{"formula": "alpha-GaN", "case": "iron interstitial (Feᵢ), ground-state configuration in each charge state", "xc": "HSEsol", "remark": "not checked against measurements", "double donor level (+2/+1) above Ev [eV]": 1.77, "linear pressure coefficient of ε(+2/+1) − E_VBM [meV/GPa]": -7, "rate of change with pressure of EC − ET for the (+2/+1) level [meV/GPa]": 44}